Computed values

ordered Ga0.5Al0.5Sb (R3m) was studied in HSE06@PBE, where its computed direct band gap equals 0.643 eV.